Sc5In2N7 (C2/m), C2/m order with 33% unlike pairs
functional: vdW-DF-cx
ΔE relative to the C2/m ordered structure (38% unlike pairs): 2.956 meV/atom